{"formula": "BaSr3S4 (110)", "sg": "P4/mmm", "case": "slab thickness = 15.2 Å", "xc": "DFT-r2SCAN", "electron affinity [eV]": 1.8}
{"formula": "BiSbSe3", "sg": "Pmn21", "case": "sheet, N = 3 layers", "xc": "r2SCAN+D4", "remark": "doubtful", "ionization energy [eV]": 5.1}
{"formula": "Ti3Ta2Al2C3", "sg": "R3m", "case": "Zn_Al center (next to 6 Al, 3 Ta and 3 Ti), site fraction 1/8", "xc": "DFT-r2SCAN", "density of states within about 0.4 eV of the Fermi level [states/eV per atom]": 0.333}
{"formula": "Ba2VS4", "sg": "P21/m", "xc": "optB88-vdW", "density of states within about 0.4 eV of the Fermi level [states/eV per atom]": 0.395, "spin polarisation near the Fermi level [%]": 95.88, "largest spin moment on one atom [μB]": 0.966}
{"formula": "Sc5PtPd2", "sg": "Fmmm", "case": "neutral Pd-on-Pt antisite, 32-atom cell, from the pure elements", "xc": "TM", "remark": "doubtful: it includes the strain energy of another functional's geometry", "formation energy [eV]": 0.9}
{"formula": "SiSe2", "sg": "P-4m2", "case": "sheet, N = 3 layers", "xc": "LDA+SOC", "electron effective mass [electron masses]": 0.21}
{"formula": "TiMo5Pt2", "sg": "P-4m2", "case": "W_Ti center, site fraction 1/4", "xc": "DFT-HSE06", "density of states within about 0.4 eV of the Fermi level [states/eV per atom]": 0.774}
{"formula": "KLaHfZrO6", "sg": "Cm", "xc": "DFT-r2SCAN", "mean distance from Zr to its 5 nearest neighbours [Å]": 2.056, "mean distance from Hf to its 5 nearest neighbours [Å]": 2.031}
{"formula": "HfNbN2", "sg": "Pbcm", "case": "V_N⁰ center (next to 4 Hf and 2 Nb), supercell of 32 atoms", "xc": "HISS", "density of states within about 0.4 eV of the Fermi level [states/eV per atom]": 0.228}
{"formula": "NbWCrMn", "sg": "F-43m", "case": "V_W⁰ center, supercell of 32 atoms", "xc": "DFT-r2SCAN", "density of states within about 0.4 eV of the Fermi level [states/eV per atom]": 0.588, "spin polarisation near the Fermi level [%]": -38.48, "net spin moment of the cell [μB]": 5.107, "largest spin moment on one atom [μB]": 0.750}
{"formula": "NaCl-type MgSe", "case": "Sn_Mg center, site fraction 1/27", "xc": "LC-ωPBE", "calculated widest gap near the Fermi level [eV]": 6.660, "calculated gap between filled and empty levels [eV]": 6.660, "experimental value": "undoped MgSe (zinc blende, F-43m): band gap 4.05 eV (300 K)"}
{"formula": "Li14MnCuO9", "sg": "P3", "case": "V_Li⁰ center (site 3 of 6), supercell of 25 atoms", "xc": "DFT-PBEsol", "remark": "doubtful", "spin polarisation near the Fermi level [%]": 57.30, "net spin moment of the cell [μB]": 3.003}
{"formula": "RaMn2O3", "sg": "C2/m", "case": "Cr_Mn center, site fraction 1/12", "xc": "r2SCAN0", "calculated widest gap near the Fermi level [eV]": 3.330, "calculated gap between filled and empty levels [eV]": 3.330, "net spin moment of the cell [μB]": 1, "largest spin moment on one atom [μB]": 4.308}
{"formula": "V2W3C2N3", "sg": "P3m1", "case": "Mo substituting for W (site 3 of 3), 1 in 12", "xc": "DFT-PBEsol", "density of states within about 0.4 eV of the Fermi level [states/eV per atom]": 0.255}
{"formula": "ScNi3Ga2", "sg": "P63/mmc", "case": "(10-10) surface, 10.5 Å film", "xc": "DFT-PBEsol", "density of states within about 0.2 eV of the Fermi level [states/eV per atom]": 0.632}
{"formula": "Mg3Au2In (101)", "sg": "P4/mmm", "case": "slab thickness = 9.4 Å", "xc": "DFT-r2SCAN", "mean distance to the nearest neighbour [Å]": 2.802, "distance between the film's outermost nuclei [Å]": 7.912, "shortest distance between two atoms [Å]": 2.682}